Task: estimate the r2SCAN-D4//ωB97X-D3(BJ) result for gaseous RhCp(C2H4)2 (name: (cyclopentadienyl)bis(ethylene)rhodium) (remark: not checked against measurements; the ion is at best metastable).
Answer: adiabatic electron affinity 0.00 eV and anion vertical detachment energy 0.52 eV

Task: estimate the B2GP-PLYP-D3(BJ)//ωB97X-D3(BJ) result for gaseous Ir(OAc) (name: (acetato)iridium) (remark: not checked against measurements; a ground state's spin is unsure; spin-contaminated).
Answer: adiabatic electron affinity (AEA) for forming the rearranged anion 1.84 eV and VDE (rearranged anion) 2.23 eV

Q: What does B2GP-PLYP-D3(BJ)//ωB97X-D3(BJ) give for gaseous W(CO)5(PH3) (name: pentacarbonyl(phosphine)tungsten) (remark: not checked against measurements; the ion is at best metastable)?
A: The adiabatic electron affinity is 0.54 eV and the anion vertical detachment energy is 0.58 eV.

Task: estimate the CCSD(T)//ωB97X-D3(BJ) result for gaseous SeF2 (name: selenium difluoride).
Answer: adiabatic electron affinity 2.03 eV

Task: estimate the r2SCAN-D4//ωB97X-D3(BJ) result for gaseous ZrCp(NMe2)2 (name: (cyclopentadienyl)bis(dimethylamido)zirconium) (remark: not checked against measurements; a ground state's spin is unsure; more diffuse functions might bind the anion more; the ion is at best metastable).
Answer: adiabatic electron affinity 0.04 eV and anion vertical detachment energy 0.07 eV

Q: What does B2GP-PLYP-D3(BJ)//ωB97X-D3(BJ) give for gaseous Al(iPr)3 (name: triisopropylaluminium) (remark: not checked against measurements)?
A: The adiabatic electron affinity is 0.19 eV and the anion vertical detachment energy is 0.86 eV.

Task: estimate the ωB97M-V//ωB97X-D3(BJ) result for gaseous In(MeCp) (name: (methylcyclopentadienyl)indium) (remark: not checked against measurements; more diffuse functions might bind the anion more; the ion is at best metastable).
Answer: adiabatic electron affinity -0.25 eV and anion vertical detachment energy 0.11 eV

Q: What does r2SCAN-D4//ωB97X-D3(BJ) give for gaseous i-C3F7CN (name: heptafluoroisobutyronitrile) (remark: not checked against measurements)?
A: The EA (adiabatic, highly elongated anion geometry) is 1.56 eV and the VDE (pronounced bond lengthening in the anion) is 3.81 eV.

Task: estimate the ωB97M-V//ωB97X-D3(BJ) result for gaseous TiCpF (name: (cyclopentadienyl)fluorotitanium) (remark: not checked against measurements; a ground state's spin is unsure).
Answer: adiabatic electron affinity 0.28 eV and anion vertical detachment energy 0.28 eV

Q: What does PBE0-D3(BJ)//ωB97X-D3(BJ) give for gaseous GeH2(PMe3) (name: dihydrido(trimethylphosphine)germanium) (remark: not checked against measurements; the ion is at best metastable; a dipole-bound anion wouldn't show in this basis)?
A: The adiabatic electron affinity EA_ad (anion fragments into a weakly bound complex) is -0.21 eV.

Q: What does ωB97M-V//ωB97X-D3(BJ) give for gaseous Ge(OtBu) (name: (tert-butoxo)germanium) (remark: not checked against measurements)?
A: The adiabatic electron affinity is 0.60 eV.

Q: What does CCSD(T)//ωB97X-D3(BJ) give for gaseous ClO3 (name: chlorine trioxide)?
A: The adiabatic electron affinity is 4.13 eV.